With OFR2, we obtain for neutral N at an interstitial site (Nᵢ) in Ca₄MgSn₃ (No. 15) (32-atom cell) a density of states within about 0.4 eV of the Fermi level of 0.569 states/eV per atom.

Calculations on Co₂ZnGe (No. 123) with BEEF-vdW (remark: doubtful: the cells may be in different spin or electronic states, so their differences needn't come from the stated change) yield a density of states within about 0.4 eV of the Fermi level of 0.610 states/eV per atom.

Calculations on a neutral C-on-S antisite defect (C_S) in V₄ZnC₂S (No. 187) (32-atom cell) with LDA yield a density of states within about 0.4 eV of the Fermi level of 0.549 states/eV per atom.

With PBEsol, we obtain for a neutral Zn-on-Zr antisite defect (Zn_Zr) in Zr₃PtNi₂Zn₃ (No. 157) (27-atom cell) a density of states within about 0.4 eV of the Fermi level of 0.674 states/eV per atom.

Calculations on TaV₂W₃ (No. 123) with HSE06 yield a density of states within about 0.4 eV of the Fermi level of 0.691 states/eV per atom.

With r2SCAN+rVV10, we obtain for ZrCoZn₄ (No. 51) a density of states within about 0.4 eV of the Fermi level of 0.464 states/eV per atom.

With LDA, we obtain for Mg3RhPt2 (P-3m1) a density of states within about 0.4 eV of the Fermi level of 0.246 states/eV per atom.

With PBEsol, we obtain for a neutral Ti-on-Al antisite in Ti2FePt2CuAl2 (P-4m2) (32-atom cell) a density of states within about 0.4 eV of the Fermi level of 0.592 states/eV per atom, a spin polarisation near the Fermi level of 14.41 %, a net spin moment of the cell of 5.396 μB and a largest spin moment on one atom of 1.565 μB.

With PBEsol, we obtain for Pd₇InSb₂As₂ (No. 12) (remark: doubtful: it relaxed to a cell whose proportions differ from the given one's by over 8%) a density of states within about 0.4 eV of the Fermi level of 0.343 states/eV per atom.

With HSE06, we obtain for the neutral Si vacancy (V_Si) in ZrRu₂Si₂ (No. 139) (25-atom cell) a density of states within about 0.4 eV of the Fermi level of 0.357 states/eV per atom.

Calculations on the neutral vanadium vacancy (Vac_V) (next to 2 Pd and 12 V) in V₇Pd (No. 139) (32-atom cell) with HSE06 yield a density of states within about 0.4 eV of the Fermi level of 0.775 states/eV per atom.

With MGGAC, we obtain for the neutral In vacancy (V_In) (site 4 of 5) in Au₃In₅Sn (No. 156) (36-atom cell) a density of states within about 0.4 eV of the Fermi level of 0.355 states/eV per atom.

With BEEF-vdW, we obtain for Nb₆W (No. 12) a density of states within about 0.4 eV of the Fermi level of 1.253 states/eV per atom.

Calculations on the neutral Ir vacancy (V_Ir) (next to 6 La and 1 Ni) in La₆Ir₂PtNi (No. 146) (30-atom cell) with optPBE-vdW yield a density of states within about 0.4 eV of the Fermi level of 0.920 states/eV per atom.

With r2SCAN, we obtain for a neutral Mn-on-Pd antisite defect (Mn_Pd) (next to 4 Mn and 8 Pd) in MnPd₆Al (No. 123) (32-atom cell) a density of states within about 0.4 eV of the Fermi level of 0.647 states/eV per atom, a spin polarisation near the Fermi level of 1.33 %, a net spin moment of the cell of 22.8 μB and a largest spin moment on one atom of 4.214 μB.

With PBEsol, we obtain for a substitutional Ir impurity at the Co site (Ir_Co) (8-fold site) in FeCo₄Ga₃ (No. 166) (1 in 16) a density of states within about 0.4 eV of the Fermi level of 0.572 states/eV per atom, a spin polarisation near the Fermi level of 0.42 %, a net spin moment of the cell of 20.67 μB and a largest spin moment on one atom of 2.803 μB.

Calculations on YSc₂Zn (No. 123) with r2SCAN+SOC yield a density of states within about 0.4 eV of the Fermi level of 1.159 states/eV per atom.

With r2SCAN, we obtain for YRu₂Ga₂C (No. 123) a density of states within about 0.4 eV of the Fermi level of 0.420 states/eV per atom.

With PBEsol, we obtain for a substitutional C impurity at the N site (C_N) in Y₄N₃ (No. 221) (1 in 24) a density of states within about 0.4 eV of the Fermi level of 0.341 states/eV per atom.

Calculations on a substitutional Nb impurity at the Fe site (Nb_Fe) in L12 Ni₃Fe (1 in 8) with HSE06 yield a density of states within about 0.4 eV of the Fermi level of 0.198 states/eV per atom, a spin polarisation near the Fermi level of -0.37 %, a net spin moment of the cell of 37.93 μB and a largest spin moment on one atom of 3.579 μB.

Calculations on a substitutional Ge impurity at the Si site (Ge_Si) (4-fold site) in Y₂Ni₄AlSi₃ (No. 21) (1 in 9) with r2SCAN yield a density of states within about 0.4 eV of the Fermi level of 0.560 states/eV per atom.

Calculations on a substitutional Ge impurity at the Si site (Ge_Si) in Ti₂RhSi₂ (No. 127) (1 in 12) with HSE06 yield a density of states within about 0.4 eV of the Fermi level of 0.311 states/eV per atom.

With r2SCAN, we obtain for a substitutional Pt impurity at the Rh site (Pt_Rh) in ScMnRh₂ (No. 123) (1 in 16) a density of states within about 0.4 eV of the Fermi level of 0.401 states/eV per atom, a spin polarisation near the Fermi level of 28.01 %, a net spin moment of the cell of 35.84 μB and a largest spin moment on one atom of 4.052 μB.

Calculations on a substitutional Se impurity at the O site (Se_O) in cubic rhenium(VI) oxide (1 in 24) with HSE06 yield a density of states within about 0.4 eV of the Fermi level of 0.229 states/eV per atom.